Calculated properties

PbCa4O5 (No. 12)
functional: r2SCAN+rVV10
formation energy: -2.82 eV/atom

SnCoF6 (No. 148)
functional: r2SCAN+U
shear modulus: 26.6 GPa
elastic modulus: 59 GPa

Ir4Fe3Si (No. 164)
functional: r²SCAN
remark: the magnetic order is undecided
magnetization M: 0.10 Bohr magnetons per atom

PtPdBr4 (No. 13)
functional: HSE06+D3
magnetization M: 0.00 Bohr magnetons per atom